Calculated properties

bare TiN(100) vs. amorphous SiO₂ (4.1 OH nm⁻²), initial uptake of tricarbonyl(trimethylenemethane)ruthenium after the inhibitor acetic acid (100 Pa; a full layer wherever it stays), precursor at 10 Pa / transition-state theory on r²SCAN+rVV10 (no better than guessing on published processes) (remark: this method missed its lab check on sticking probabilities; first steps on ideal surfaces, not a film's selectivity; one patch of a glass that a learned potential made; the reference surface relaxed to a lower form; the slab has a lower form; this approach missed its lab check on selectivity; uptake on SiO2 may be too high; uptake on TiN(100) may be too low) / log10 of the uptake rate on TiN(100) over that on SiO2 (150 °C): -19.2 / log10 of the uptake rate on TiN(100) over that on SiO2 (250 °C): -15.7